Calculated properties

Calculations on technetium trioxide [Pnma] with r2SCAN yield a calculated least direct gap of 0.12 eV and a calculated band gap with spin-orbit coupling of 0.07 eV.
With r²SCAN+rVV10, we obtain for Yb₂La₂Te₅ [Pmc2₁] a formation energy of -1.85 eV per atom.
Calculations on Be₈MgC₃N₂ [P3̄m1] with r2SCAN yield a volume of 7.0 Å³ per atom.
Calculations on ilmenite-type lithium metaarsenate with diffusion Monte Carlo on cohesion (with LDA's fixed nodes) yield a cohesive energy by diffusion Monte Carlo of 4.40 eV per atom.